Calculated properties

At the HSE12+SOC level, the (100) face of calcium copper platinum germanide CaCuPtGe2 (I-4m2) (slab thickness = 4.2 Å) (remark: doubtful: it includes the strain energy of another functional's geometry) shows a γ_surf of 0.89 J/m². At the PBEsol level, the (100) surface of CuTa2O6 (Imm2) (8.5 Å film) shows a γ_surf of 1.03 J/m². According to HISS, the (100) surface of ZrGaSe (P4/nmm) (3.7 Å film) (remark: doubtful: it includes the strain energy of another functional's geometry) has a γ_surf of 0.85 J/m². At the PET-OMat-S (machine-learned potential) level, the (010) face of strontium yttrium gold selenide SrYAuSe3 (P21/m) (slab thickness = 10.2 Å) shows a γ_surf of 0.52 J/m².